Relaxed structures from a DFT study of these cases:
- tris(acetylacetonato)ruthenium adsorbed on a disordered RuO2 layer on Ru(0001), with 3.8 OH per nm² (a model of ruthenium's native oxide)
- the reaction O-H* + Ru(acac)3 → O-Ru(acac)2* + Hacac (Ru(acac)3 = tris(acetylacetonato)ruthenium) on a disordered RuO2 layer on Ru(0001), with 3.8 OH per nm² (a model of ruthenium's native oxide)
- the reaction Ru(acac)3 → C15H20O6Ru* + H* (by C-H scission; Ru(acac)3 = tris(acetylacetonato)ruthenium) on a disordered RuO2 layer on Ru(0001), with 3.8 OH per nm² (a model of ruthenium's native oxide)

They can include metastable forms and reference structures, such as a clean host or a free molecule. Learned potentials proposed many of the starting structures, and made any amorphous part.

A slab (C15H27O41Ru92, net moment 2.4 μB), relaxed in r2SCAN+rVV10 with the first 25 atoms held:
175
Lattice="13.485 0 0 -6.7425 11.6784 0 0 0 32.5" pbc="T T F"
Ru 1.348 0.779 6
Ru 4.045 0.779 6
Ru 6.742 0.779 6
Ru 9.44 0.779 6
Ru 12.136 0.779 6
Ru 0 3.114 6
Ru 2.697 3.114 6
Ru 5.394 3.114 6
Ru 8.091 3.114 6
Ru 10.788 3.114 6
Ru -1.348 5.45 6
Ru 1.348 5.45 6
Ru 4.045 5.45 6
Ru 6.742 5.45 6
Ru 9.44 5.45 6
Ru -2.697 7.786 6
Ru 0 7.786 6
Ru 2.697 7.786 6
Ru 5.394 7.786 6
Ru 8.091 7.786 6
Ru -4.045 10.121 6
Ru -1.348 10.121 6
Ru 1.348 10.121 6
Ru 4.045 10.121 6
Ru 6.742 10.121 6
Ru 5.386 1.561 8.03
Ru 1.338 3.9 8.027
Ru 4.035 3.902 8.041
Ru 9.433 3.879 8.014
Ru -2.68 6.225 8.022
Ru -0.017 6.244 8.035
Ru -4.043 8.544 8.04
Ru -1.347 8.569 8.048
Ru 1.354 8.567 8.036
Ru 6.743 8.558 8.016
Ru -5.372 10.916 8.036
Ru -2.701 10.89 8.037
Ru 0.005 1.538 8.068
Ru 8.099 1.548 8.066
Ru 10.783 1.544 8.073
Ru 2.668 1.567 8.074
Ru -1.36 3.895 8.057
Ru 6.745 3.882 8.063
Ru 2.731 6.236 8.054
Ru 5.411 6.208 8.076
Ru 8.074 6.236 8.054
Ru 4.073 8.59 8.067
Ru 0 10.895 8.059
Ru 2.715 10.888 8.102
Ru 5.394 10.914 8.069
Ru 9.439 5.419 10.035
Ru 1.346 5.53 10.031
Ru 6.683 0.755 10.11
Ru 4.034 0.873 10.102
Ru 5.388 3.088 10.108
Ru 8.095 3.058 10.115
Ru 10.743 3.092 10.058
Ru -0.032 3.188 10.076
Ru 2.603 3.172 10.14
Ru 6.774 5.359 10.149
Ru -2.689 7.737 10.085
Ru 5.431 7.696 10.147
Ru -0.018 7.799 10.112
Ru 2.777 7.795 10.1
Ru 8.165 7.781 10.126
Ru 1.252 10.029 10.145
Ru -3.987 10.063 10.103
Ru 6.828 10.248 10.061
Ru 1.31 0.832 10.216
Ru 12.167 0.81 10.186
Ru 9.433 0.852 10.201
Ru -1.302 5.44 10.166
Ru 4.103 5.455 10.163
Ru -1.298 10.128 10.15
Ru 4.259 10.051 10.283
O 2.611 10.771 11.385
O -0.581 4.288 11.77
O -2.728 9.878 11.82
O 6.574 0.572 12.032
O 3.982 1.321 11.976
O 8.872 2.179 11.951
O 9.502 5.11 11.952
O 1.189 6.121 11.998
O 5.704 7.388 12.05
O 2.239 3.488 12.113
O 8.457 7.651 12.125
O 2.994 7.979 12.073
O 1.295 1.025 12.243
O 11.898 1.11 12.211
Ru 6.829 8.925 12.246
O 5.088 9.957 12.234
Ru 4.11 3.284 12.345
O 6.877 4.795 12.292
Ru -3.915 11.508 12.337
O 4.155 5.301 12.413
Ru 6.531 11.361 12.376
Ru 6.849 2.473 12.461
Ru -3.002 8.037 12.629
Ru -2.151 5.508 12.706
Ru -0.279 7.518 12.682
Ru 1.691 9.39 12.664
Ru -0.819 10.433 12.772
O -5.39 10.259 12.908
Ru 0.856 4.586 13.155
O 10.99 3.681 13.311
Ru 8.25 5.859 13.256
Ru 2.665 6.475 13.256
Ru 5.79 5.989 13.493
O 5.323 2.739 13.565
O -1.448 8.711 13.607
Ru 12.074 2.105 13.824
Ru 9.31 2.784 13.772
O -0.549 5.855 13.795
O -3.393 6.534 13.819
O 1.296 7.851 13.832
O 0.745 10.575 13.793
O -2.416 11.282 13.856
O 0.11 3.058 14.028
H 4.593 0.516 14.057
H 7.729 0.763 14.102
O 7.643 1.731 14.234
O 13.007 0.365 14.336
O 7.145 7.044 14.332
H 3.99 9.7 14.323
O 8.427 4.286 14.351
O 4.285 6.997 14.438
H 2.123 1.525 14.62
O 2.225 4.984 14.652
O 10.546 1.929 14.901
H 6.352 4.152 15.008
O 5.657 4.829 15.005
H 5.853 11.434 14.984
H 3.315 11.156 15.066
C 3.471 10.081 15.211
H 4.228 6.576 15.309
H 2.506 9.595 15.329
H 1.741 5.389 15.385
C 2.406 1.716 15.661
H 2.56 2.787 15.773
H 3.326 1.17 15.874
H -3.287 8.149 15.851
H 8.917 7.012 16.269
O 5.524 10.355 16.308
C 4.329 9.882 16.413
C 1.312 1.191 16.531
C -3.813 7.676 16.687
O -5.428 11.602 16.689
H 0.442 3.103 16.81
C 0.357 2.059 17.081
H -3.073 7.116 17.258
O 7.797 8.96 17.255
C -4.458 8.746 17.501
H 2.81 8.863 17.462
C 3.819 9.243 17.538
H 10.821 2.522 17.744
Ru 6.814 10.579 17.837
C -0.72 1.699 17.887
H -1.409 3.735 18.046
O 12.523 0.517 18.332
C 11.75 2.725 18.285
C -3.71 9.442 18.469
H -2.678 9.145 18.594
C 4.491 9.038 18.753
O 5.653 9.464 19.038
C -4.207 10.403 19.338
O -5.407 10.87 19.328
H 11.534 2.643 19.351
H 2.79 8.023 19.615
C 3.833 8.239 19.838
H 4.373 7.297 19.959
H 3.472 0.375 20.293
H -2.346 10.539 20.419
C -3.344 10.972 20.422
H 3.908 8.777 20.783
H -3.815 10.797 21.39

A slab (C15H27O41Ru92, net moment 1.7 μB), relaxed in r2SCAN+rVV10 with the first 25 atoms held:
175
Lattice="13.485 0 0 -6.7425 11.6784 0 0 0 32.5" pbc="T T F"
Ru 1.348 0.779 6
Ru 4.045 0.779 6
Ru 6.742 0.779 6
Ru 9.44 0.779 6
Ru 12.136 0.779 6
Ru 0 3.114 6
Ru 2.697 3.114 6
Ru 5.394 3.114 6
Ru 8.091 3.114 6
Ru 10.788 3.114 6
Ru -1.348 5.45 6
Ru 1.348 5.45 6
Ru 4.045 5.45 6
Ru 6.742 5.45 6
Ru 9.44 5.45 6
Ru -2.697 7.786 6
Ru 0 7.786 6
Ru 2.697 7.786 6
Ru 5.394 7.786 6
Ru 8.091 7.786 6
Ru -4.045 10.121 6
Ru -1.348 10.121 6
Ru 1.348 10.121 6
Ru 4.045 10.121 6
Ru 6.742 10.121 6
Ru 5.387 1.561 8.03
Ru 1.337 3.899 8.025
Ru 4.035 3.901 8.04
Ru 9.433 3.879 8.015
Ru -2.681 6.225 8.023
Ru -0.018 6.245 8.033
Ru -4.043 8.545 8.04
Ru -1.347 8.57 8.049
Ru 1.353 8.568 8.035
Ru 6.743 8.559 8.017
Ru -5.371 10.917 8.038
Ru -2.7 10.889 8.038
Ru 0.004 1.538 8.07
Ru 8.098 1.548 8.067
Ru 10.783 1.544 8.075
Ru 2.667 1.566 8.073
Ru -1.36 3.895 8.059
Ru 6.745 3.881 8.062
Ru 2.73 6.234 8.05
Ru 5.411 6.207 8.074
Ru 8.073 6.237 8.054
Ru 4.072 8.59 8.064
Ru 0.001 10.894 8.061
Ru 2.715 10.889 8.103
Ru 5.395 10.914 8.069
Ru 9.437 5.42 10.035
Ru 1.344 5.528 10.027
Ru 6.683 0.756 10.113
Ru 4.034 0.873 10.098
Ru 5.388 3.087 10.108
Ru 8.098 3.059 10.116
Ru 10.743 3.093 10.06
Ru -0.033 3.19 10.078
Ru 2.602 3.172 10.136
Ru 6.774 5.359 10.148
Ru -2.689 7.739 10.087
Ru 5.428 7.695 10.14
Ru -0.017 7.798 10.111
Ru 2.773 7.794 10.091
Ru 8.166 7.78 10.124
Ru -3.99 10.064 10.102
Ru 6.829 10.253 10.063
Ru 1.311 0.835 10.22
Ru 12.167 0.809 10.192
Ru 9.431 0.851 10.203
Ru -1.301 5.439 10.167
Ru 4.102 5.455 10.159
Ru 1.251 10.026 10.152
Ru -1.299 10.127 10.155
Ru 4.258 10.05 10.281
O 2.609 10.773 11.386
O -0.593 4.281 11.777
O -2.711 9.895 11.822
O 6.569 0.58 12.038
O 3.986 1.315 11.973
O 8.86 2.186 11.956
O 9.496 5.121 11.953
O 1.187 6.102 11.99
O 5.706 7.381 12.038
O 2.242 3.48 12.103
O 8.458 7.656 12.121
O 2.975 7.982 12.058
O 11.895 1.094 12.221
Ru 6.828 8.92 12.245
O 5.086 9.951 12.224
O 1.292 1.02 12.255
Ru 4.115 3.278 12.341
O 6.884 4.787 12.3
Ru -3.916 11.509 12.335
O 4.168 5.294 12.388
Ru 6.525 11.349 12.377
Ru 6.841 2.48 12.468
Ru -2.998 8.049 12.626
Ru -2.155 5.511 12.705
Ru -0.27 7.507 12.675
Ru 1.687 9.392 12.683
Ru -0.813 10.45 12.783
O -5.392 10.257 12.917
Ru 0.871 4.567 13.152
Ru 2.668 6.455 13.235
O 10.983 3.683 13.29
Ru 8.249 5.872 13.257
Ru 5.796 5.986 13.487
O 5.312 2.737 13.577
O -1.433 8.715 13.59
Ru 12.073 2.119 13.808
Ru 9.306 2.792 13.773
O -0.544 5.842 13.78
O -3.394 6.551 13.819
O 1.299 7.838 13.819
O 0.747 10.58 13.812
O -2.439 11.288 13.871
H 4.567 0.52 14.083
H 7.721 0.771 14.108
O 0.14 3.032 14.068
O 7.638 1.739 14.246
O 4.278 7.031 14.329
O 7.136 7.065 14.321
H 3.774 9.304 14.274
O 12.971 0.339 14.398
O 8.433 4.3 14.356
O 2.347 4.884 14.526
H 3.25 10.985 14.691
H 0.356 0.552 14.763
O 10.557 1.943 14.883
H 6.463 4.199 14.987
O 5.713 4.819 14.994
C 3.685 10.058 15.061
H 4.161 7.054 15.292
H 4.717 10.292 15.349
H 2.105 5.175 15.427
H -1.677 6.536 15.714
H 4.096 3.508 15.969
H -1.651 8.243 16.064
C 2.94 9.528 16.239
C -1.738 7.26 16.53
O 3.152 8.3 16.537
H 2.003 11.395 16.589
H 2.59 3.048 16.771
C 3.609 3.396 16.943
H -2.701 7.156 17.024
O 0.554 7.35 16.987
C 2.128 10.396 16.983
O 2.693 5.552 17.168
H 4.164 2.668 17.532
C -0.596 7.036 17.46
C 3.592 4.734 17.604
Ru 2.237 7.319 18.02
C 1.572 10.127 18.229
H 7.527 0.446 18.402
C 4.531 5.044 18.583
C -0.817 6.487 18.73
H 5.247 4.272 18.826
O 1.665 9.013 18.867
H -1.843 6.259 18.984
O 3.965 7.311 19.042
C 0.822 11.194 18.964
C 4.711 6.292 19.196
H -0.194 10.845 19.16
O 1.416 6.346 19.541
C 0.157 6.153 19.671
H 6.502 7.313 19.695
H 1.294 11.37 19.933
C 5.885 6.511 20.103
H 6.489 5.614 20.217
H -1.291 5.249 20.992
C -0.236 5.511 20.967
H 0.368 4.617 21.129
H 5.528 6.844 21.079
H -0.017 6.2 21.787

A slab (C15H27O41Ru92, net moment 3.4 μB), relaxed in r2SCAN+rVV10 with the first 25 atoms held:
175
Lattice="13.485 0 0 -6.7425 11.6784 0 0 0 32.5" pbc="T T F"
Ru 1.348 0.779 6
Ru 4.045 0.779 6
Ru 6.742 0.779 6
Ru 9.44 0.779 6
Ru 12.136 0.779 6
Ru 0 3.114 6
Ru 2.697 3.114 6
Ru 5.394 3.114 6
Ru 8.091 3.114 6
Ru 10.788 3.114 6
Ru -1.348 5.45 6
Ru 1.348 5.45 6
Ru 4.045 5.45 6
Ru 6.742 5.45 6
Ru 9.44 5.45 6
Ru -2.697 7.786 6
Ru 0 7.786 6
Ru 2.697 7.786 6
Ru 5.394 7.786 6
Ru 8.091 7.786 6
Ru -4.045 10.121 6
Ru -1.348 10.121 6
Ru 1.348 10.121 6
Ru 4.045 10.121 6
Ru 6.742 10.121 6
Ru 5.389 1.559 8.026
Ru 1.334 3.899 8.02
Ru 4.04 3.905 8.035
Ru 9.434 3.882 8.016
Ru -2.683 6.224 8.022
Ru -0.019 6.245 8.036
Ru -4.045 8.545 8.042
Ru -1.348 8.568 8.047
Ru 1.353 8.566 8.034
Ru 6.745 8.563 8.026
Ru -5.375 10.916 8.043
Ru -2.702 10.889 8.039
Ru -0.002 1.538 8.076
Ru 8.099 1.545 8.06
Ru 10.793 1.537 8.077
Ru 2.67 1.563 8.061
Ru -1.358 3.897 8.057
Ru 6.744 3.885 8.055
Ru 2.731 6.238 8.051
Ru 5.413 6.211 8.076
Ru 8.076 6.237 8.058
Ru 4.075 8.59 8.069
Ru -0.001 10.893 8.059
Ru 2.718 10.888 8.104
Ru 5.399 10.919 8.074
Ru 9.443 5.418 10.045
Ru 1.347 5.525 10.023
Ru 6.684 0.751 10.109
Ru 4.034 0.867 10.092
Ru 5.387 3.085 10.096
Ru 8.094 3.057 10.094
Ru 10.742 3.089 10.058
Ru -0.031 3.186 10.075
Ru 2.617 3.171 10.106
Ru 6.778 5.355 10.146
Ru -2.692 7.732 10.084
Ru -0.019 7.8 10.11
Ru 2.778 7.797 10.098
Ru 8.17 7.774 10.137
Ru 1.25 10.026 10.143
Ru -3.99 10.062 10.11
Ru -1.303 10.125 10.148
Ru 6.829 10.273 10.084
Ru 1.324 0.833 10.186
Ru 9.43 0.851 10.195
Ru -1.301 5.454 10.182
Ru 4.106 5.452 10.157
Ru 5.427 7.693 10.156
Ru 12.179 0.829 10.259
Ru 4.259 10.049 10.285
O 2.602 10.769 11.384
O -0.614 4.3 11.752
O -2.758 9.846 11.835
O 8.858 2.193 11.916
O 6.555 0.555 12.028
O 3.983 1.292 11.969
O 9.547 5.06 11.966
O 1.204 6.108 11.981
O 2.281 3.474 12.066
O 5.704 7.365 12.056
O 8.456 7.622 12.138
O 3.002 7.985 12.065
O 1.283 0.983 12.223
Ru 6.823 8.912 12.239
O 5.065 9.929 12.22
O 11.904 1.135 12.257
Ru 4.142 3.248 12.335
O 6.898 4.759 12.287
Ru 6.82 2.459 12.447
O 4.179 5.272 12.392
Ru 6.464 11.367 12.41
Ru -3.934 11.494 12.353
Ru -2.993 7.991 12.634
Ru -0.272 7.477 12.679
Ru 1.675 9.376 12.661
Ru -2.131 5.457 12.753
Ru -0.845 10.414 12.771
O -5.436 10.266 12.916
Ru 0.9 4.544 13.106
Ru 2.695 6.457 13.23
Ru 8.272 5.814 13.263
O 11.024 3.669 13.502
Ru 5.816 5.95 13.486
O 5.313 2.699 13.586
O -1.439 8.677 13.598
Ru 9.282 2.756 13.737
O 0.25 2.978 13.767
O -0.5 5.808 13.814
O -3.387 6.509 13.844
O 1.304 7.818 13.817
O 0.718 10.55 13.793
O -2.46 11.263 13.867
H 4.557 0.491 14.079
H 7.717 0.74 14.071
Ru 12.146 2.12 14.092
H 3.555 10.615 14.106
O 7.615 1.709 14.192
O 7.162 6.991 14.344
O 8.431 4.243 14.404
O 4.306 6.919 14.447
O 12.986 0.318 14.46
O 2.275 4.92 14.594
O 10.364 1.72 14.773
H 2.868 9.129 14.866
H 4.602 9.434 14.874
C 3.623 9.909 14.944
H 6.417 4.139 15.013
O 5.685 4.776 14.99
H 5.704 11.513 15.116
H 1.793 5.321 15.331
H 4.238 6.429 15.281
H 1.576 1.37 15.393
H -2.415 5.026 15.713
H -0.397 3.831 15.809
H 1.852 2.997 15.993
C -0.867 2.926 16.182
C 3.481 10.654 16.225
C 1.513 2.005 16.283
H 1.508 9.976 16.536
O 4.499 11.369 16.526
C 10.74 4.546 16.632
C 0.091 1.98 16.739
H 9.655 4.473 16.653
C 11.358 3.204 16.833
C 2.305 10.563 16.973
H 2.149 1.577 17.056
H -2.433 5.175 17.473
O -0.2 1.118 17.6
O 10.748 2.412 17.588
H 0.033 10.402 18.248
C 2.035 11.199 18.185
Ru 11.441 0.634 18.267
H 6.95 0.4 18.803
C 0.672 11.089 18.797
O 9.6 0.238 18.863
O 5.337 10.575 18.962
H 0.76 10.768 19.836
O 11.734 1.565 20.018
H 6.772 8.648 20.032
H 5.069 8.236 20.051
C 5.471 10.318 20.211
C 5.817 8.889 20.503
C 11.9 0.945 21.116
C 5.351 11.24 21.251
H 5.881 8.691 21.57
H -0.758 2.553 22.238
C 11.922 1.822 22.334
H 5.497 10.864 22.253
H 10.986 2.382 22.388
H 12.06 1.253 23.25

A slab (C15H27O41Ru92, net moment 4.3 μB), relaxed in r2SCAN+rVV10 with the first 25 atoms held:
175
Lattice="13.485 0 0 -6.7425 11.6784 0 0 0 32.5" pbc="T T F"
Ru 1.348 0.779 6
Ru 4.045 0.779 6
Ru 6.742 0.779 6
Ru 9.44 0.779 6
Ru 12.136 0.779 6
Ru 0 3.114 6
Ru 2.697 3.114 6
Ru 5.394 3.114 6
Ru 8.091 3.114 6
Ru 10.788 3.114 6
Ru -1.348 5.45 6
Ru 1.348 5.45 6
Ru 4.045 5.45 6
Ru 6.742 5.45 6
Ru 9.44 5.45 6
Ru -2.697 7.786 6
Ru 0 7.786 6
Ru 2.697 7.786 6
Ru 5.394 7.786 6
Ru 8.091 7.786 6
Ru -4.045 10.121 6
Ru -1.348 10.121 6
Ru 1.348 10.121 6
Ru 4.045 10.121 6
Ru 6.742 10.121 6
Ru 5.387 1.56 8.026
Ru 1.336 3.899 8.023
Ru 4.037 3.903 8.038
Ru 9.433 3.884 8.017
Ru -2.681 6.223 8.025
Ru -0.018 6.243 8.036
Ru -4.044 8.544 8.04
Ru -1.347 8.568 8.046
Ru 1.356 8.566 8.034
Ru 6.744 8.56 8.022
Ru -5.375 10.916 8.038
Ru -2.702 10.888 8.037
Ru 0.003 1.536 8.078
Ru 8.099 1.545 8.059
Ru 10.789 1.54 8.075
Ru 2.667 1.563 8.068
Ru -1.358 3.898 8.056
Ru 6.742 3.885 8.055
Ru 2.731 6.239 8.053
Ru 5.412 6.212 8.077
Ru 8.076 6.237 8.058
Ru 4.075 8.592 8.072
Ru -0.001 10.892 8.058
Ru 2.717 10.888 8.104
Ru 5.393 10.92 8.074
Ru 9.442 5.42 10.044
Ru 1.349 5.525 10.026
Ru 6.685 0.754 10.102
Ru 4.036 0.869 10.096
Ru 5.389 3.085 10.1
Ru 8.094 3.058 10.091
Ru 10.742 3.093 10.056
Ru -0.032 3.188 10.075
Ru 2.61 3.168 10.119
Ru 6.776 5.356 10.147
Ru -2.689 7.736 10.083
Ru -0.011 7.8 10.108
Ru 2.781 7.795 10.104
Ru 8.168 7.778 10.136
Ru 1.252 10.029 10.145
Ru -3.991 10.063 10.104
Ru 6.825 10.256 10.067
Ru 1.317 0.827 10.217
Ru 12.177 0.838 10.228
Ru 9.43 0.852 10.196
Ru -1.303 5.445 10.186
Ru 4.103 5.455 10.158
Ru 5.432 7.699 10.157
Ru -1.301 10.123 10.151
Ru 4.257 10.056 10.288
O 2.611 10.773 11.384
O -0.614 4.27 11.778
O -2.729 9.858 11.82
O 8.846 2.205 11.906
O 6.559 0.585 12.027
O 3.987 1.306 11.97
O 9.532 5.063 11.961
O 1.219 6.084 11.987
O 2.259 3.477 12.093
O 5.709 7.38 12.061
O 8.457 7.629 12.137
O 3.015 7.964 12.078
O 1.309 1.024 12.243
O 11.974 1.213 12.243
Ru 6.827 8.927 12.244
O 5.082 9.968 12.242
Ru 4.129 3.265 12.337
O 6.887 4.766 12.302
Ru -3.917 11.497 12.336
O 4.174 5.28 12.4
Ru 6.506 11.399 12.376
Ru 6.805 2.491 12.459
Ru -2.984 8.006 12.624
Ru -2.14 5.448 12.741
Ru -0.244 7.492 12.657
Ru 1.706 9.371 12.657
Ru -0.81 10.431 12.759
O -5.415 10.278 12.896
Ru 0.88 4.534 13.139
Ru 2.691 6.447 13.249
Ru 8.269 5.824 13.265
O 10.982 3.668 13.517
Ru 5.811 5.966 13.495
O 5.292 2.719 13.599
O -1.416 8.686 13.57
Ru 9.23 2.78 13.734
O -0.504 5.847 13.773
O -3.383 6.524 13.827
O 1.318 7.83 13.82
O 0.762 10.568 13.771
O -2.408 11.271 13.848
O 0.194 3.029 13.947
H 4.602 0.505 14.048
Ru 12.092 2.084 14.034
H 7.719 0.756 14.062
O 7.578 1.718 14.209
O 7.163 7.007 14.346
O 12.982 0.309 14.354
O 10.287 1.528 14.537
O 8.454 4.291 14.459
O 4.305 6.943 14.451
O 2.296 4.891 14.596
H 2.148 1.655 14.78
H 3.851 9.386 14.862
H 6.442 4.185 15.039
O 5.686 4.794 15.005
H 5.683 11.452 14.958
H 4.247 6.47 15.295
H 1.826 5.208 15.378
H 2.505 10.316 15.525
H -1.09 4.892 15.556
H 2.928 0.478 15.834
C 2.577 1.509 15.78
H -2.766 5.426 15.797
C 3.287 9.595 15.777
H 3.4 2.211 15.91
H 2.827 8.673 16.124
O 12.018 2.536 16.248
C -1.933 4.877 16.237
O 4.779 11.285 16.378
C 11.18 3.488 16.612
O 0.618 0.784 16.833
C 1.471 1.724 16.76
C 4.186 10.215 16.79
H -1.646 5.405 17.153
C 10.023 3.271 17.332
H 2.252 3.586 17.432
H 9.347 4.115 17.392
C 1.424 2.897 17.539
Ru 12.278 1.014 17.592
H 7.643 1.495 17.62
C 9.627 2.1 18.01
C 4.359 9.671 18.054
O 10.407 1.145 18.313
H 3.849 8.743 18.27
C 8.204 1.951 18.443
C 0.492 3.161 18.537
H 7.744 2.915 18.654
O -0.552 2.452 18.796
C 5.23 10.175 19.038
O 5.848 11.283 18.989
H 1.524 4.949 19.167
H 8.137 1.294 19.308
C 0.665 4.342 19.444
H -0.239 4.953 19.427
H 6.542 8.967 20.184
C 5.521 9.35 20.256
H 4.839 8.509 20.352
H 0.791 3.991 20.471
H 5.471 9.977 21.146

A slab (C15H27O41Ru92, net moment 2 μB), relaxed in r2SCAN+rVV10 with the first 25 atoms held:
175
Lattice="13.485 0 0 -6.7425 11.6784 0 0 0 32.5" pbc="T T F"
Ru 1.348 0.779 6
Ru 4.045 0.779 6
Ru 6.742 0.779 6
Ru 9.44 0.779 6
Ru 12.136 0.779 6
Ru 0 3.114 6
Ru 2.697 3.114 6
Ru 5.394 3.114 6
Ru 8.091 3.114 6
Ru 10.788 3.114 6
Ru -1.348 5.45 6
Ru 1.348 5.45 6
Ru 4.045 5.45 6
Ru 6.742 5.45 6
Ru 9.44 5.45 6
Ru -2.697 7.786 6
Ru 0 7.786 6
Ru 2.697 7.786 6
Ru 5.394 7.786 6
Ru 8.091 7.786 6
Ru -4.045 10.121 6
Ru -1.348 10.121 6
Ru 1.348 10.121 6
Ru 4.045 10.121 6
Ru 6.742 10.121 6
Ru 5.386 1.56 8.032
Ru 1.338 3.898 8.025
Ru 4.034 3.901 8.041
Ru 9.432 3.879 8.015
Ru -2.68 6.224 8.025
Ru -0.019 6.244 8.033
Ru -4.043 8.543 8.038
Ru -1.345 8.57 8.05
Ru 1.354 8.568 8.032
Ru 6.744 8.558 8.017
Ru -5.376 10.918 8.037
Ru -2.701 10.89 8.039
Ru 0.005 1.537 8.068
Ru 8.098 1.547 8.069
Ru 10.782 1.545 8.074
Ru 2.667 1.565 8.075
Ru -1.36 3.896 8.058
Ru 6.745 3.881 8.063
Ru 2.73 6.235 8.052
Ru 5.411 6.207 8.074
Ru 8.074 6.235 8.054
Ru 4.072 8.59 8.064
Ru -0.001 10.896 8.056
Ru 2.715 10.89 8.102
Ru 5.393 10.913 8.069
Ru 9.437 5.418 10.038
Ru 1.345 5.526 10.027
Ru 6.679 0.754 10.12
Ru 4.036 0.87 10.108
Ru 5.381 3.089 10.106
Ru 8.096 3.058 10.118
Ru 10.742 3.094 10.059
Ru -0.029 3.189 10.075
Ru 2.603 3.168 10.138
Ru 6.774 5.36 10.149
Ru -2.688 7.735 10.085
Ru 5.428 7.695 10.142
Ru -0.012 7.797 10.111
Ru 2.775 7.793 10.095
Ru 8.166 7.777 10.125
Ru 1.249 10.031 10.139
Ru -4 10.064 10.094
Ru 6.824 10.256 10.064
Ru 1.311 0.83 10.22
Ru 12.165 0.809 10.184
Ru 9.433 0.851 10.203
Ru -1.304 5.439 10.173
Ru 4.102 5.453 10.159
Ru -1.303 10.127 10.153
Ru 4.256 10.05 10.283
O 2.61 10.768 11.381
O -0.577 4.254 11.774
O -2.711 9.872 11.781
O 6.551 0.574 12.048
O 3.996 1.294 11.995
O 8.869 2.174 11.963
O 9.501 5.118 11.959
O 1.198 6.077 11.997
O 5.695 7.387 12.042
O 2.242 3.465 12.112
O 8.459 7.658 12.123
O 2.991 7.959 12.063
O 11.898 1.102 12.21
Ru 6.822 8.922 12.241
O 5.08 9.958 12.238
O 1.304 1.007 12.264
Ru 4.113 3.265 12.344
O 6.882 4.809 12.288
Ru -3.914 11.491 12.348
O 4.158 5.288 12.412
Ru 6.528 11.354 12.381
Ru 6.848 2.471 12.462
Ru -2.988 8.04 12.627
Ru 1.686 9.377 12.645
Ru -2.156 5.5 12.718
Ru -0.265 7.472 12.652
Ru -0.817 10.445 12.794
O -5.397 10.25 12.91
Ru 0.855 4.546 13.162
Ru 2.668 6.459 13.249
O 10.992 3.672 13.308
Ru 8.25 5.874 13.26
Ru 5.789 6.001 13.487
O 5.339 2.771 13.564
O -1.409 8.687 13.575
Ru 12.059 2.09 13.821
Ru 9.302 2.791 13.779
O -0.538 5.826 13.795
O -3.388 6.546 13.827
O 1.297 7.835 13.805
O 0.765 10.572 13.776
O -2.53 11.059 13.848
O 0.114 3.017 14.052
H 7.683 0.805 14.194
O 7.62 1.779 14.254
O 7.142 7.06 14.326
O 12.904 0.287 14.405
H 2.965 1.743 14.414
O 8.43 4.299 14.351
O 4.277 7.005 14.438
H -2.38 11.661 14.611
O 2.211 4.998 14.672
H 5.473 11.412 14.797
O 10.536 1.921 14.895
H 6.25 4.099 14.97
O 5.656 4.863 15.019
H 4.218 6.546 15.289
H 1.696 5.411 15.378
H 2.997 9.497 15.413
H 2.918 11.293 15.45
C 2.774 1.925 15.476
H 2.314 2.902 15.571
H 2.074 1.147 15.793
C 2.719 10.374 16.002
H -2.256 7.672 16.051
O 4.651 0.689 16.162
H -0.693 6.858 16.185
H 1.185 8.23 16.23
C 4.031 1.814 16.265
C 1.281 10.336 16.422
C 0.629 9.099 16.546
O 0.744 11.474 16.628
C -1.358 7.573 16.665
C -0.722 8.916 16.828
H 3.97 3.824 16.894
H 3.341 10.39 16.903
C 4.488 2.886 17.029
O -1.525 9.84 17.224
H 7.057 4.48 17.564
H -1.672 7.197 17.642
Ru 5.796 0.009 17.67
C 5.665 2.907 17.783
O 6.351 1.877 18.117
C 6.235 4.214 18.235
H 5.5 5.014 18.187
O 4.141 0.209 18.748
H 6.641 4.118 19.242
O 0.112 11.007 19.199
H -4.778 11.12 20.025
C -2.705 11.572 19.981
H 2.345 1.117 20.384
C -0.354 10.829 20.377
C 2.667 0.088 20.555
C -1.669 11.077 20.781
H 1.059 9.364 20.989
C 0.65 10.306 21.359
H 1.482 11.008 21.432
H -4.112 11.544 21.619
H -1.909 10.864 21.813
H 0.22 10.152 22.346
